Simulation summary

the reaction AlHF* → AlH* + F* on Al/Ir-terminated IrAl(110)
functional: harmonic transition-state theory on r2SCAN+rVV10//rev-vdW-DF2
remark: the same calculation in rev-vdW-DF2 missed its lab check on barriers; a bond is so stretched that an adsorbate may be little more than its pieces
log₁₀ of the forward rate constant kf (s⁻¹) at 200 °C: -8.5
log₁₀ of the forward rate constant kf (s⁻¹) at 300 °C: -4.9
log₁₀ of the forward rate constant kf (s⁻¹) at 400 °C: -2.3

decomposition of surface-bound CH3C(CH2)NH2 to surface-bound CH3C(CH2)NH and hydrogen adatom on Cu(111)
functional: harmonic transition-state theory on rev-vdW-DF2
remark: this method missed its lab check on barriers
log₁₀ of the forward rate constant kf (s⁻¹) at 200 °C: 1.7
log₁₀ of the forward rate constant kf (s⁻¹) at 300 °C: 3.6
log₁₀ of the forward rate constant kf (s⁻¹) at 400 °C: 5.0
base-10 logarithm of the per-site reverse rate constant in s⁻¹ at 300 °C and unit coverages: 5.6
common logarithm of the reaction probability per molecule striking the surface from the gas at 300 °C: -5.9

elementary step Mo(CO)2(NO)* + * → Mo(CO)(NO)* + CO* on Mo(111)
functional: harmonic transition-state theory on r2SCAN+rVV10//rev-vdW-DF2
remark: the same calculation in rev-vdW-DF2 missed its lab check on barriers; further bonds break past the saddle
log₁₀ of the forward rate constant kf (s⁻¹) at 200 °C: 11.9
log₁₀ of the forward rate constant kf (s⁻¹) at 300 °C: 12.1
log₁₀ of the forward rate constant kf (s⁻¹) at 400 °C: 12.2
base-10 logarithm of the per-site reverse rate constant in s⁻¹ at 300 °C and unit coverages: 11.6

conversion of H2O* + O* into 2 OH* on the Ru(10-15) slab
functional: harmonic transition-state theory on RPBE//rev-vdW-DF2
remark: the barrier may be too low, as DFT didn't follow the whole path
log10(kf/s⁻¹) at 200 °C, per site at unit coverages: 5.1
log10(kf/s⁻¹) at 300 °C, per site at unit coverages: 6.2
log10(kf/s⁻¹) at 400 °C, per site at unit coverages: 7.0
base-10 logarithm of the per-site reverse rate constant in s⁻¹ at 300 °C and unit coverages: 3.0

elementary step SiHCl3* → SiCl3* + H* on the Si termination of tetragonal MoSi2(112) at 16.9 nm⁻² F precoverage, 1.24 nm² cell
functional: harmonic transition-state theory on rev-vdW-DF2
remark: this method missed its lab check on clean surfaces' barriers; the surface itself rearranges; the layer rearranges into a higher form than its reference, and a lower one may exist; may include a further rebuilding of the surface; further bonds break past the saddle
log₁₀ of the forward rate constant kf (s⁻¹) at 200 °C: -23.9
log₁₀ of the forward rate constant kf (s⁻¹) at 300 °C: -17.6
log₁₀ of the forward rate constant kf (s⁻¹) at 400 °C: -13.2
base-10 logarithm of the per-site reverse rate constant in s⁻¹ at 300 °C and unit coverages: -6.5
log10 of the reactive sticking coefficient at 300 °C, neglecting site blocking by the layer: -30.8

surface reaction cyclo[C(CCH2)CCHCHCH](ads) → cyclo[C(CCH)CCHCHCH](ads) + H(ads) on NiAl(110) with mixed Al/Ni termination
functional: harmonic transition-state theory on RPBE//rev-vdW-DF2
log₁₀ of the forward rate constant kf (s⁻¹) at 200 °C: 5.3
log₁₀ of the forward rate constant kf (s⁻¹) at 300 °C: 6.7
log₁₀ of the forward rate constant kf (s⁻¹) at 400 °C: 7.7
base-10 logarithm of the per-site reverse rate constant in s⁻¹ at 300 °C and unit coverages: 6.7

reaction Rh(chd)* + O* → Rh* + cyclo[CH(O)CH2CH2CHCHCH]* on Rh(111), chd: 1,3-cyclohexadiene
functional: harmonic transition-state theory on optB88-vdW//rev-vdW-DF2
remark: the same calculation in rev-vdW-DF2 missed its lab check on barriers; the saddle is only one stage's, and another may be higher; DFT didn't follow the whole path
log10(kf/s⁻¹) at 200 °C, per site at unit coverages: -5.6
log10(kf/s⁻¹) at 300 °C, per site at unit coverages: -2.6
log10(kf/s⁻¹) at 400 °C, per site at unit coverages: -0.5
base-10 logarithm of the per-site reverse rate constant in s⁻¹ at 300 °C and unit coverages: 4.3

the reaction CH2N(CH)CHC* → CH2N(C)CHC* + H* on Ni-terminated δ-Ni2Si(100) (axes b < a < c)
functional: harmonic transition-state theory on r2SCAN+rVV10//rev-vdW-DF2
remark: the same calculation in rev-vdW-DF2 missed its lab check on barriers
log₁₀ of the forward rate constant kf (s⁻¹) at 200 °C: 7.4
log₁₀ of the forward rate constant kf (s⁻¹) at 300 °C: 8.4
log₁₀ of the forward rate constant kf (s⁻¹) at 400 °C: 9.1
base-10 logarithm of the per-site reverse rate constant in s⁻¹ at 300 °C and unit coverages: 10.9

reaction H2* + Cl* → HCl* + H* on Si-terminated Mo3Si(110)
functional: harmonic transition-state theory on r2SCAN+rVV10//rev-vdW-DF2
remark: the same calculation in rev-vdW-DF2 missed its lab check on barriers
log10(kf/s⁻¹) at 200 °C, per site at unit coverages: 2.1
log10(kf/s⁻¹) at 300 °C, per site at unit coverages: 4.0
log10(kf/s⁻¹) at 400 °C, per site at unit coverages: 5.3
base-10 logarithm of the per-site reverse rate constant in s⁻¹ at 300 °C and unit coverages: 12.3

breakup of surface-bound TiHNCl into surface-bound TiHCl and N fragments on (100)-oriented, N/Ti-terminated TiN
functional: harmonic transition-state theory on RPBE//rev-vdW-DF2
log₁₀ of the forward rate constant kf (s⁻¹) at 200 °C: -19.9
log₁₀ of the forward rate constant kf (s⁻¹) at 300 °C: -14.2
log₁₀ of the forward rate constant kf (s⁻¹) at 400 °C: -10.1
base-10 logarithm of the per-site reverse rate constant in s⁻¹ at 300 °C and unit coverages: 11.4

Mo(HI)NI2_ads → MoNI2_ads + HI_ads on Mo2N(001) (β phase, Mo/N surface termination)
functional: harmonic transition-state theory on optB88-vdW//rev-vdW-DF2
remark: the same calculation in rev-vdW-DF2 missed its lab check on barriers; a lower path, on which other bonds change too, may exist; only an estimate, as no saddle converged
log₁₀ of the forward rate constant kf (s⁻¹) at 200 °C: 5.5
log₁₀ of the forward rate constant kf (s⁻¹) at 300 °C: 6.8
log₁₀ of the forward rate constant kf (s⁻¹) at 400 °C: 7.6
base-10 logarithm of the per-site reverse rate constant in s⁻¹ at 300 °C and unit coverages: 4.3

surface reaction cyclo[CH2CH2CH2CH2CH2](ads) → cyclo[CH2CH2CH2CH2CH](ads) + H(ads) on CoSi(100) with mixed Co/Si termination
functional: harmonic transition-state theory on rev-vdW-DF2
remark: this method missed its lab check on barriers
log₁₀ of the forward rate constant kf (s⁻¹) at 200 °C: 5.6
log₁₀ of the forward rate constant kf (s⁻¹) at 300 °C: 6.7
log₁₀ of the forward rate constant kf (s⁻¹) at 400 °C: 7.5
base-10 logarithm of the per-site reverse rate constant in s⁻¹ at 300 °C and unit coverages: 8.3
common logarithm of the reaction probability per molecule striking the surface from the gas at 300 °C: -4.0

H atom transfer from adsorbed CH3CHCH2 to the Si-terminated CoSi2(111) surface, leaving CH2CHCH2*
functional: harmonic transition-state theory on RPBE//rev-vdW-DF2
remark: the reactant is unbound in this method, so this means little
log₁₀ of the forward rate constant kf (s⁻¹) at 200 °C: 8.3
log₁₀ of the forward rate constant kf (s⁻¹) at 300 °C: 9.2
log₁₀ of the forward rate constant kf (s⁻¹) at 400 °C: 9.9

conversion of adsorbed CH2CC(O)CHCCC and adsorbed oxygen into adsorbed CHCC(O)CHCCC and adsorbed OH on Ir(211)
functional: harmonic transition-state theory on RPBE//rev-vdW-DF2
remark: a much lower path may exist
log10(kf/s⁻¹) at 200 °C, per site at unit coverages: -14.6
log10(kf/s⁻¹) at 300 °C, per site at unit coverages: -9.9
log10(kf/s⁻¹) at 400 °C, per site at unit coverages: -6.6
base-10 logarithm of the per-site reverse rate constant in s⁻¹ at 300 °C and unit coverages: -11.1

NH3 + I → NH2 + HI reaction with all species adsorbed on Al/Rh-terminated RhAl(110)
functional: harmonic transition-state theory on RPBE//rev-vdW-DF2
log10(kf/s⁻¹) at 200 °C, per site at unit coverages: -6.7
log10(kf/s⁻¹) at 300 °C, per site at unit coverages: -3.5
log10(kf/s⁻¹) at 400 °C, per site at unit coverages: -1.2
base-10 logarithm of the per-site reverse rate constant in s⁻¹ at 300 °C and unit coverages: 11.5

elementary step CH3CH(CH3)NC(CH3)(O)NC(CH3)CH3* + * → CH3CH(CH3)NC(CH3)O* + CH3C(CH3)N* on Co(0001)
functional: harmonic transition-state theory on r2SCAN+rVV10//rev-vdW-DF2
remark: the same calculation in rev-vdW-DF2 missed its lab check on barriers
log₁₀ of the forward rate constant kf (s⁻¹) at 200 °C: 11.7
log₁₀ of the forward rate constant kf (s⁻¹) at 300 °C: 11.7
log₁₀ of the forward rate constant kf (s⁻¹) at 400 °C: 11.7
base-10 logarithm of the per-site reverse rate constant in s⁻¹ at 300 °C and unit coverages: -3.9

cleavage of Al(CH3)3* into Al(CH3)2* and CH3* on the aluminum-terminated (001) face of theta-CuAl2 already bearing 6.8 adsorbed CH3 per square nanometer, 1.46 nm² cell
functional: harmonic transition-state theory on r2SCAN+rVV10//rev-vdW-DF2
remark: the same calculation in rev-vdW-DF2 missed its lab check on clean surfaces' barriers; the surface itself rearranges; the layer rearranges into a higher form than its reference, and a lower one may exist
log₁₀ of the forward rate constant kf (s⁻¹) at 200 °C: 1.7
log₁₀ of the forward rate constant kf (s⁻¹) at 300 °C: 3.3
log₁₀ of the forward rate constant kf (s⁻¹) at 400 °C: 4.4
base-10 logarithm of the per-site reverse rate constant in s⁻¹ at 300 °C and unit coverages: 6.8
log10 of the reactive sticking coefficient at 300 °C, neglecting site blocking by the layer: -9.3

H atom transfer from adsorbed CHCHCHCHCH to the Si-terminated NbSi2(10-12) surface, leaving CHCHCHCCH*
functional: harmonic transition-state theory on optB88-vdW//rev-vdW-DF2
remark: the same calculation in rev-vdW-DF2 missed its lab check on barriers
log₁₀ of the forward rate constant kf (s⁻¹) at 200 °C: 6.0
log₁₀ of the forward rate constant kf (s⁻¹) at 300 °C: 7.2
log₁₀ of the forward rate constant kf (s⁻¹) at 400 °C: 8.1
base-10 logarithm of the per-site reverse rate constant in s⁻¹ at 300 °C and unit coverages: 2.3

reaction W(CH3NCH2)(N(CH3)2)* → W(N(CH3)2)* + CH3NCH2* on W(110)
functional: harmonic transition-state theory on RPBE//rev-vdW-DF2
log₁₀ of the forward rate constant kf (s⁻¹) at 200 °C: 1.1
log₁₀ of the forward rate constant kf (s⁻¹) at 300 °C: 3.3
log₁₀ of the forward rate constant kf (s⁻¹) at 400 °C: 4.8
base-10 logarithm of the per-site reverse rate constant in s⁻¹ at 300 °C and unit coverages: 7.6

loss of CH3CH(CH2)CH3 from Ti(CH3CH(CH2)CH3)F3* to form TiF3* + CH3CH(CH2)CH3* on γ-TiAl(110) (Al-terminated)
functional: harmonic transition-state theory on optB88-vdW//rev-vdW-DF2
remark: the same calculation in rev-vdW-DF2 missed its lab check on barriers
log₁₀ of the forward rate constant kf (s⁻¹) at 200 °C: 3.7
log₁₀ of the forward rate constant kf (s⁻¹) at 300 °C: 5.5
log₁₀ of the forward rate constant kf (s⁻¹) at 400 °C: 6.7
base-10 logarithm of the per-site reverse rate constant in s⁻¹ at 300 °C and unit coverages: 9.7

decomposition of surface-bound NH2 to surface-bound NH and hydrogen adatom on Pt(111)
functional: harmonic transition-state theory on r2SCAN+rVV10//rev-vdW-DF2
remark: the same calculation in rev-vdW-DF2 missed its lab check on barriers
log₁₀ of the forward rate constant kf (s⁻¹) at 200 °C: 3.1
log₁₀ of the forward rate constant kf (s⁻¹) at 300 °C: 4.9
log₁₀ of the forward rate constant kf (s⁻¹) at 400 °C: 6.1
base-10 logarithm of the per-site reverse rate constant in s⁻¹ at 300 °C and unit coverages: 1.4

CNH2* → NH2* + C* on Ni(111)
functional: harmonic transition-state theory on optB88-vdW//rev-vdW-DF2
remark: the same calculation in rev-vdW-DF2 missed its lab check on barriers
log₁₀ of the forward rate constant kf (s⁻¹) at 200 °C: -6.9
log₁₀ of the forward rate constant kf (s⁻¹) at 300 °C: -3.6
log₁₀ of the forward rate constant kf (s⁻¹) at 400 °C: -1.2
base-10 logarithm of the per-site reverse rate constant in s⁻¹ at 300 °C and unit coverages: 3.0

decomposition of surface-bound W(CO)4 to surface-bound W(CO)3 and CO on silicon-terminated tetragonal WSi2(112)
functional: harmonic transition-state theory on RPBE//rev-vdW-DF2
remark: no saddle, as the path falls straight to the products
log₁₀ of the forward rate constant kf (s⁻¹) at 200 °C: 12.5
log₁₀ of the forward rate constant kf (s⁻¹) at 300 °C: 12.7
log₁₀ of the forward rate constant kf (s⁻¹) at 400 °C: 12.8
base-10 logarithm of the per-site reverse rate constant in s⁻¹ at 300 °C and unit coverages: 7.8

loss of one N(CH3)2 ligand from Al(N(CH3)2)2(Me-amd)* to give Al(N(CH3)2)(Me-amd)* + N(CH3)2* on CoAl(110) (Al/Co-terminated), Me-amd: N,N'-dimethylacetamidinate
functional: harmonic transition-state theory on optB88-vdW//rev-vdW-DF2
remark: the same calculation in rev-vdW-DF2 missed its lab check on barriers; the program warned about an electronic state; a lower path, on which other bonds change too, may exist
log₁₀ of the forward rate constant kf (s⁻¹) at 200 °C: 4.9
log₁₀ of the forward rate constant kf (s⁻¹) at 300 °C: 6.2
log₁₀ of the forward rate constant kf (s⁻¹) at 400 °C: 7.1
base-10 logarithm of the per-site reverse rate constant in s⁻¹ at 300 °C and unit coverages: -1.2
common logarithm of the reaction probability per molecule striking the surface from the gas at 300 °C: 0.0

reaction of adsorbed SiH4 with adsorbed Cl to form adsorbed SiH3 and adsorbed HCl on the (110) surface of CsCl-structured RuSi terminated by both Ru and Si
functional: harmonic transition-state theory on optB88-vdW//rev-vdW-DF2
remark: the same calculation in rev-vdW-DF2 missed its lab check on barriers; no saddle was found on the path
log10(kf/s⁻¹) at 200 °C, per site at unit coverages: 6.5
log10(kf/s⁻¹) at 300 °C, per site at unit coverages: 7.9
log10(kf/s⁻¹) at 400 °C, per site at unit coverages: 8.9
base-10 logarithm of the per-site reverse rate constant in s⁻¹ at 300 °C and unit coverages: 13.1

the reaction cyclo[CH(SiCl2)CHCHCHCH]* → cyclo[CH(SiCl)CHCHCHCH]* + Cl* on Ni/Si-terminated NiSi(010) (axes b < a < c)
functional: harmonic transition-state theory on rev-vdW-DF2
remark: this method missed its lab check on barriers; the saddle has no imaginary mode on a rigid slab
log₁₀ of the forward rate constant kf (s⁻¹) at 200 °C: 9.3
log₁₀ of the forward rate constant kf (s⁻¹) at 300 °C: 9.8
log₁₀ of the forward rate constant kf (s⁻¹) at 400 °C: 10.3
base-10 logarithm of the per-site reverse rate constant in s⁻¹ at 300 °C and unit coverages: 7.8

the reaction NH3* + F* → NH2* + HF* on Si-terminated C49-TiSi2(021) (axes a < c < b)
functional: harmonic transition-state theory on r2SCAN+rVV10//rev-vdW-DF2
remark: the same calculation in rev-vdW-DF2 missed its lab check on barriers
log10(kf/s⁻¹) at 200 °C, per site at unit coverages: 3.3
log10(kf/s⁻¹) at 300 °C, per site at unit coverages: 5.0
log10(kf/s⁻¹) at 400 °C, per site at unit coverages: 6.2
base-10 logarithm of the per-site reverse rate constant in s⁻¹ at 300 °C and unit coverages: 7.6

bond scission of adsorbed SiH3SiHSiH3 that gives SiH3SiH* and SiH3* on the Si-terminated (10-12) surface of TaSi2
functional: harmonic transition-state theory on rev-vdW-DF2
remark: this method missed its lab check on barriers; an adsorbate has partly split; the saddle has no imaginary mode on a rigid slab; the saddle is mainly another motion than the bond's breaking; further bonds break past the saddle
log₁₀ of the forward rate constant kf (s⁻¹) at 200 °C: 9.8
log₁₀ of the forward rate constant kf (s⁻¹) at 300 °C: 10.3
log₁₀ of the forward rate constant kf (s⁻¹) at 400 °C: 10.6

the reaction cyclo[C(CH2)CHCHCHCH]* → cyclo[C(CH2)CCHCHCH]* + H* on Sc/Si-terminated ScSi(010) (axes c < a < b)
functional: harmonic transition-state theory on r2SCAN+rVV10//rev-vdW-DF2
remark: the same calculation in rev-vdW-DF2 missed its lab check on barriers
log₁₀ of the forward rate constant kf (s⁻¹) at 200 °C: -3.3
log₁₀ of the forward rate constant kf (s⁻¹) at 300 °C: -0.5
log₁₀ of the forward rate constant kf (s⁻¹) at 400 °C: 1.5
base-10 logarithm of the per-site reverse rate constant in s⁻¹ at 300 °C and unit coverages: 3.4
common logarithm of the reaction probability per molecule striking the surface from the gas at 300 °C: 0.0

H* + MoOCl4* → HCl* + MoOCl3* on Si-terminated Mo5Si3(110)
functional: harmonic transition-state theory on optB88-vdW//rev-vdW-DF2
remark: the same calculation in rev-vdW-DF2 missed its lab check on barriers
log10(kf/s⁻¹) at 200 °C, per site at unit coverages: -7.7
log10(kf/s⁻¹) at 300 °C, per site at unit coverages: -3.9
log10(kf/s⁻¹) at 400 °C, per site at unit coverages: -1.2

CNH* → CN* + H* on Si/Ti-terminated Ti5Si3(0001)
functional: harmonic transition-state theory on rev-vdW-DF2
remark: this method missed its lab check on barriers; the program warned about an electronic state
log₁₀ of the forward rate constant kf (s⁻¹) at 200 °C: 4.1
log₁₀ of the forward rate constant kf (s⁻¹) at 300 °C: 5.8
log₁₀ of the forward rate constant kf (s⁻¹) at 400 °C: 7.0
base-10 logarithm of the per-site reverse rate constant in s⁻¹ at 300 °C and unit coverages: -5.7